Simulation summary

Task: estimate the r²SCAN ΔSCF on r²SCAN+rVV10 geometries result for a surface O atom (bonded to H and Al, and to Hf of the adsorbate; donating an H bond to N; 0.5 Å below the adsorbate-free surface's top heavy atom) beside intact adsorbed Hf(NEt2)4 on amorphous Al2O3 bearing 7.2 OH groups per square nanometer (coverage 0.45 per nm²) (remark: its lab check passed, but had no case like this; one small patch, and a learned potential made the glass; the surface is metastable, as it has a lower form; at best metastable, as a reacted form is lower).
Answer: O 1s core-level binding energy (CLBE, from the surface's pre-adsorption vacuum level, aligned to one measured peak) 535.87 eV, XPS chemical shift of O 1s from the substrate component -0.16 eV, initial-state contribution to the O 1s core-level shift relative to the substrate peak -0.21 eV and final-state (screening) contribution to the O 1s binding energy shift from the substrate line 0.05 eV

Task: estimate the PBEsol ΔSCF on r²SCAN+rVV10 geometries result for a surface O atom (bonded to H and 2 Hf, and to Ta of the adsorbate; 0.1 Å above the adsorbate-free surface's top heavy atom) beside the adsorbed product of the step O-H* + Ta(NtBu)(NEt2)3 → O-Ta(NtBu)(NEt2)2* + HNEt2 on hydroxylated monoclinic HfO2(001), with 7.6 bridging OH per nm² (coverage 0.95 per nm²) (remark: its lab check passed, but had no case like this; the product may have lower forms).
Answer: O 1s core-level binding energy (CLBE, from the surface's pre-adsorption vacuum level, aligned to one measured peak) 537.24 eV and XPS chemical shift of O 1s from the substrate component 1.84 eV

Q: What does r²SCAN ΔSCF on r²SCAN+rVV10 geometries give for an O atom (bonded to 3 Ga of the surface) of reacted W(CO)6 (split into C6O5W (on Ga and N) and O (on Ga)) on clean GaN(10-10) surface (coverage 1.01 per nm²) (remark: its lab check passed, but had no case like this; other products may be lower)?
A: The O 1s core-level binding energy (CLBE, from the surface's pre-adsorption vacuum level, aligned to one measured peak) is 535.87 eV.

Q: What does HSE06 ΔSCF on r²SCAN+rVV10 geometries give for a surface O atom (bonded to H and Si, and to Al of the adsorbate; 0.1 Å below the adsorbate-free surface's top heavy atom) beside the adsorbed product of the step O-AlEt2* + O3 → O-AlEt(CH2CH2-OOOH)* (earlier: AlEt3 monomer binds at O-H and loses Et as C2H6) on OH-terminated α-cristobalite SiO2(101) bearing 4.9 single Si–OH groups per square nanometer (coverage 0.61 per nm²) (remark: its lab check passed, but had no case like this; the product may have lower forms)?
A: The O 1s core-level binding energy (CLBE, from the surface's pre-adsorption vacuum level, aligned to one measured peak) is 539.80 eV and the XPS chemical shift of O 1s from the substrate component is 1.85 eV.

Task: estimate the HSE06 ΔSCF on r²SCAN+rVV10 geometries result for an O atom (in CHO2; bonded to C, and to Ti of the surface; one of 2 alike) of the adsorbed product of the step OH* + HCOOH → O2CH* + H2O on hydroxylated anatase TiO2(001), with 4.7 terminal OH per nm² (coverage 0.78 per nm²) (remark: the real surface's full reconstruction is left out; the product may have lower forms).
Answer: O 1s core-level binding energy (CLBE, from the surface's pre-adsorption vacuum level, aligned to one measured peak) 538.16 eV and XPS chemical shift of O 1s from the substrate component 2.41 eV

Q: What does HSE06 ΔSCF on r²SCAN+rVV10 geometries give for a surface O atom (bonded to Ga and In, and to Ta of the adsorbate; 0.4 Å below the adsorbate-free surface's top heavy atom) beside the adsorbed product of the step O-H* + O-Ta(NtBu)(NEt2)2* → (O)2Ta(NtBu)(NEt2)* + HNEt2 (earlier: Ta(NtBu)(NEt2)3 binds at O-H and loses NEt2 as HNEt2) on amorphous InGaZnO4 bearing 6.9 OH groups per square nanometer (coverage 0.86 per nm²) (remark: its lab check passed, but had no case like this; one small patch, and a learned potential made the glass; the surface is metastable, as it has a lower form; the product may have lower forms)?
A: The O 1s core-level binding energy (CLBE, from the surface's pre-adsorption vacuum level, aligned to one measured peak) is 535.12 eV and the XPS chemical shift of O 1s from the substrate component is 0.58 eV.

Q: What does LAK ΔSCF on r²SCAN geometries give for an O atom (bonded to 2 Zr at 1.99 to 2.15 Å and 1 Ti at 2.09 Å; 3.0 Å from the defect's centre; 1.9 Å into the orthorhombic Hf0.5Zr0.5O2 from the electrode's outer plane that the polarization points towards) at interstitial H (1.8 Å into the orthorhombic Hf0.5Zr0.5O2 from the electrode's outer plane that the polarization points towards) in a stack of orthorhombic Hf0.5Zr0.5O2 sandwiched between two TiN(111) electrodes (remark: atoms' shifts narrowly missed their lab check; one small model of the interface; the stack's own moments are left out; the oxide's binding energies are probably too high)?
A: The O 1s XPS peak position in binding energy (EF = 0, calibrated to one measured peak) is 530.48 eV.

Task: estimate the r²SCAN ΔSCF on r²SCAN+rVV10 geometries result for an O atom (bonded to Si of the surface; accepting 2 H bonds from N) of reacted O2 (split into O (on Si) and H2NO (with NH2 from the slab, with no bond to the surface)) on NH2/NH-terminated β-Si3N4(10-10) with 4.5 NH2 nm⁻² and 4.5 NH nm⁻² (coverage 0.76 per nm²) (remark: its lab check passed, but had no case like this; other products may be lower; less sure, as electrons probably drifted into a level that the hole pulls down).
Answer: O 1s core-level binding energy (CLBE, from the surface's pre-adsorption vacuum level, aligned to one measured peak) 533.60 eV

Q: What does r²SCAN ΔSCF on r²SCAN+rVV10 geometries give for a surface O atom (bonded to Si, and to B of the adsorbate; 1.0 Å below the adsorbate-free surface's top heavy atom) beside intact adsorbed BCl3 on amorphous Si2N2O with 1.7 NH2, 3.4 OH and 3.4 NH per nm² (coverage 0.85 per nm²) (remark: its lab check passed, but had no case like this; one small patch, and a learned potential made the glass; the surface is metastable, as it has a lower form; a bond of the surface opens)?
A: The O 1s core-level binding energy (CLBE, from the surface's pre-adsorption vacuum level, aligned to one measured peak) is 535.99 eV, the XPS chemical shift of O 1s from the substrate component is -0.36 eV, the initial-state contribution to the O 1s core-level shift relative to the substrate peak is -0.64 eV and the final-state (screening) contribution to the O 1s binding energy shift from the substrate line is 0.28 eV.

Q: What does r²SCAN ΔSCF on r²SCAN+rVV10 geometries give for a surface O atom (bonded to Al, and to Hf of the adsorbate; level with the adsorbate-free surface's top heavy atom) beside reacted Hf(NMe2)4 (split into C6H18HfN3 (on O) and C2H7N (with H from the slab, with no bond to the surface)) on AlN(10-10) with coadsorbed OH and H, one on each first-layer Al and N atom, respectively (coverage 1.08 per nm²) (remark: its lab check passed, but had no case like this; the surface is metastable, as it has a lower form; other products may be lower)?
A: The O 1s core-level binding energy (CLBE, from the surface's pre-adsorption vacuum level, aligned to one measured peak) is 534.07 eV.

Q: What does PBEsol ΔSCF on r²SCAN+rVV10 geometries give for an O atom (bonded to C; O-C 1.18 Å; one of 4 alike) of intact adsorbed dicobalt hexacarbonyl tert-butylacetylene on bare Ir(111) (coverage 0.63 per nm²) (remark: its lab check passed, but had no case like this; partly dissociated, with a bond stretched by over 18%; at best metastable, as a reacted form is lower)?
A: The BE(O 1s) relative to the Fermi edge with single-line experimental calibration is 531.03 eV.

Task: estimate the HSE06 ΔSCF on r²SCAN+rVV10 geometries result for an O atom (bonded to C; 5.3 Å above the adsorbate-free surface's top heavy atom) of intact adsorbed W(CO)6 on clean (-111) face of ZrO2 in the monoclinic phase (coverage 0.75 per nm²) (remark: its lab check passed, but had no case like this).
Answer: O 1s core-level binding energy (CLBE, from the surface's pre-adsorption vacuum level, aligned to one measured peak) 537.78 eV and XPS chemical shift of O 1s from the substrate component 2.60 eV